First-principles data

PET-OMAD-S (machine-learned potential) predicts that MgPbSn2S3Se in No. 6 has a heat of formation of -0.7 eV per atom.